{"formula": "cubic SiC (3C, F-43m) doped with 7.6×10²⁰ cm⁻³ Sb (1.56% of the C sites)", "case": "periodically repeated neutral dopants, lattice constants fixed at the undoped r2SCAN values, no SOC", "xc": "HSE06 on r2SCAN geometries", "remark": "not checked against measurements; the valence band edge is ill-defined", "calculated mean energy of the Sb p level in the gap (above the valence band edge) [eV]": 0.29, "calculated bottom of the Sb p level in the gap (above the valence band edge) [eV]": 0.27, "calculated top of the Sb p level in the gap (above the valence band edge) [eV]": 0.36, "filling of the Sb p level in the gap [%]": 100, "share on Sb of the Sb p level in the gap [%]": 28}